1. NiF2 (Pbcn): r2SCAN+U magnetic moment 0.0 μB per atom
2. YTaGe (I4/mmm, tetragonal): r2SCAN meta-GGA magnetic moment 0.0 μB per atom
3. BaPu₂F₈ (P-1, triclinic): r2SCAN+U magnetic moment 0.0 μB per atom
4. CrPd₄Ag (Pmmm, orthorhombic): r2SCAN meta-GGA magnetic moment 0.0 μB per atom